With transition-state theory on RPBE//r2SCAN+rVV10, we obtain for the ligand transfer F* + BCl3 → Cl* + BFCl2, which hands Cl to a top Zr atom (originally bonded to 5 F and 3 O) on surface-fluorinated monoclinic ZrO<sub>2</sub>(-111) (F coverage: 18.0 atoms/nm²) (surface unit cell of 1.33 nm²) (remark: r2SCAN+rVV10 missed its lab check on barriers; a higher saddle may lie on the way; the starting site has a lower form; the surface is metastable, as it has a lower form; this method's largest rise lies between other states) a log10(rate/s⁻¹) per free site, from the gas at 1 Torr and 150 °C of -16.7, a log10(rate/s⁻¹) per free site, from the gas at 1 Torr and 250 °C of -13.3 and a log10(rate/s⁻¹) per free site, from the gas at 1 Torr and 350 °C of -10.9.